Computed values

Formula; Symmetry; Case; Theory; Result
CaCl2; -; sheet, +3% uniaxial strain in its plane, at right angles to a shortest lattice vector; DFT (PBEsol); "mean nearest-neighbour distance 2.726 Å; vertical distance between the top and bottom atoms 2.732 Å; shortest Cl–neighbor distance in the first coordination shell 2.726 Å; longest Cl bond length in the first coordination shell 2.757 Å; in-plane transverse strain -0.582 %"
CaSi2; P-3m1; on the lattice of BaSi2; DFT (PBE); "mean nearest-neighbour distance 2.756 Å; ⟨d⟩ from the Ca site to its 6 NNs 3.240 Å"
FFeO3Sr2; P4/nmm, tetragonal; (001)-plane biaxial strain: +1%, cell clamped out of plane; DFT (PBE); "mean nearest-neighbour distance 2.194 Å; shortest F–neighbor distance in the first coordination shell 2.503 Å; longest F bond length in the first coordination shell 3.240 Å"
Cs2Ge3O9Ti; P6_3/m, hexagonal; (0001)-plane biaxial strain: +1.5%, cell clamped out of plane; DFT (PBE); "mean nearest-neighbour distance 1.977 Å; shortest O–neighbor distance in the first coordination shell 1.746 Å; longest O bond length in the first coordination shell 1.827 Å"
O5TiW; Pmn2_1, orthorhombic; +4.5% [010]/[001] shear strain; r2SCAN meta-GGA; "mean nearest-neighbour distance 1.809 Å; shortest W–neighbor distance in the first coordination shell 1.762 Å; longest W bond length in the first coordination shell 2.113 Å"
BiTaSe4; Cm; on the lattice of BiVSe4; DFT (PBE); "mean nearest-neighbour distance 2.628 Å; ⟨d⟩ from the Ta site to its 6 NNs 2.606 Å"
1T-tin diselenide; P-3m1, trigonal; +4.5% [1-100]/[11-20] shear strain; PBE+D3(BJ); "mean nearest-neighbour distance 2.703 Å; shortest Se–neighbor distance in the first coordination shell 2.703 Å; longest Se bond length in the first coordination shell 2.761 Å"
O4SbSc; Cmmm, orthorhombic; +5.4% [001]/[010] shear strain; DFT (PBE); "mean nearest-neighbour distance 2.013 Å; shortest O–neighbor distance in the first coordination shell 1.976 Å; longest O bond length in the first coordination shell 2.182 Å"